DFT results

Q: What does PBEsol give for KAg₂F₇ (No. 5)?
A: The net magnetization is 0.00 μB/atom.

Task: estimate the r2SCAN result for Rh2CoIn (Fm-3m).
Answer: ΔHf -0.16 eV per atom

Q: What does PBE give for Nb₄VRh₃ (No. 115)?
A: The net magnetization is 0.13 μB/atom.

In experiments on MnV2O4 (Fd-3m), the saturation moment per atom is 0.293 μB (spinel, 4 K).
Q: What does PBE give for MnV2O4 (Fd-3m)?
A: The net magnetization is 0.14 μB/atom.